Computed values

TmNdS3 (P21/m, No. 11)
functional: r2SCAN shifted to the HSE06 gap
remark: 4f levels left out
calculated onset above band gap: 0.88 eV
onset of direct absorption at 10 per μm: 3.43 eV
direct absorption at 589 nm: 0.55 per μm
efficiency of an ideal solar cell 0.5 μm thick by direct absorption: 11.8 %